Simulation summary

delafossite copper aluminum oxide (space group R-3m) was studied in DFT (PBEsol), where its elastic tensor component C33 equals 580.8 GPa, its elastic tensor component C44 equals 37.95 GPa, its VRH Poisson's ratio equals 0.304, its longitudinal sound speed in the polycrystalline material equals 7.547 km/s, its transverse sound velocity v_t of the polycrystalline aggregate equals 4.007 km/s and its θ_D from the mean sound velocity equals 620.3 K. Within DFT (PBE), cubic perovskite potassium magnesium chloride is found to have an average volume per atom of 25.2 Å³/atom. Within DFT (PBEsol), tantalum nitride (TaN) (space group I41md) is found to have a hole effective mass m_h* harmonically averaged over directions of 0.172 m₀, a G_H of 270.0 GPa, a modulus of elasticity (Hill average) of 649.1 GPa, an elastic tensor component C11 of 777.7 GPa and an elastic tensor component C12 of 174.7 GPa. Experimentally, TaN (hexagonal) has a Young's modulus of 590 GPa. zinc oxide (ZnO) (+0.8% biaxial strain in the (0001) plane) was studied in WC, where its hole effective mass m_h* harmonically averaged over directions equals 0.456 m₀, its energy difference ΔE with respect to the unstrained lattice equals 0.971 meV per atom and its mean in-plane stress σ_∥ (positive = tensile) equals 1.481 GPa. In the lab, unstrained ZnO (wurtzite, P63mc) shows a hole mass of 0.59 m_e (single value).